Simulation summary

GdCoAl$_5$ (space group P4/mmm) by r2SCAN => density 4.85 g/cc, energy above the convex hull of competing phases 21 meV atom⁻¹, E$_{coh}$ 4.25 eV atom⁻¹, total density of states (TDOS) at E$_F$ 0.24 per eV per atom
Zr$_5$NbC$_5$ (space group C2/m) by r2SCAN => modulus of rigidity (G) 146 GPa, E 357 GPa
Ag$_3$CuS$_2$ (space group I4$_1$/a) by r2SCAN => density 6.50 g/cc, energy above the convex hull of competing phases 13 meV atom⁻¹, E$_{coh}$ 3.22 eV atom⁻¹ [measured: Ag3CuS2 (jalpaite, I41/amd): density 6.93 g/cm³]
Cu2Ga2Te3S (space group C2) by a search for surface states (r2SCAN+rVV10) (remark: may differ on a face or cut of like energy) => calculated in-gap extent of unoccupied surface states below the bulk CBM 0.00 eV, calculated band gap narrowing due to occupied surface states 0.00 eV, calculated part of the energy gap E$_g$ taken up by surface states 0.00 eV
Mg$_3$NF$_3$ (space group Pm$\bar{3}$m) by r2SCAN => magnetic moment per atom 0.00 μ_B/atom
RhIn$_3$ (space group P4$_2$/mnm) by r2SCAN => incompressibility 88 GPa
Tm$_3$Pd$_8$Sb$_4$ (space group Fm$\bar{3}$m) by r2SCAN => heat of formation -0.88 eV atom⁻¹
CoPSe (space group Pbca) by HSE06 => calculated E$_g$^dir 1.78 eV